First-principles data

Compound; System; Method; Remark; Initial-state Ga 1s binding-energy shift (relative to its element's mean in the defect-free film) [eV]; Initial-state Ga 1s binding-energy shift (relative to the same atom without the defect) [eV]
amorphous multicomponent oxide with In, Ga and Zn cations in a mole ratio of 2:3:1; "Ga atom (bonded to 4 O; 3.56 Å from the defect) at interstitial H (charge +1; as a hydroxyl; nearest metals Ga at 2.6 Å, In at 2.7 Å, In at 2.7 Å, Zn at 3.2 Å and Ga at 3.2 Å)"; r2SCAN meta-GGA; "not checked against measurements; a learned potential made the glass; includes a lasting rearrangement of the glass; without the cell's charged background, about 0.2 eV higher per unit of positive charge; with the core hole its sign may differ"; 0.10; 0.06
a-Ga2O3; "Ga atom (bonded to 5 O; 3.73 Å from the defect) at interstitial H (charge +1; as a hydroxyl; nearest metals Ga at 2.3 Å, Ga at 2.6 Å, Ga at 2.7 Å, Ga at 2.7 Å and Ga at 2.9 Å)"; r2SCAN meta-GGA; "not checked against measurements; a learned potential made the glass; without the cell's charged background, about 0.2 eV higher per unit of positive charge; with the core hole its sign may differ"; -0.07; 0.10